[hybrid DFT (HSE06)] Y₅RhAu₄ (101) (No. 123), 10.3-Å-thick slab (remark: doubtful: it includes the strain energy of another functional's geometry): surface energy = 1.27 J/m2
[PET-MAD-S 1.6 (machine-learned potential)] Ir₈Cu (100) (No. 139), 8.1-Å-thick slab: surface energy = 2.86 J/m2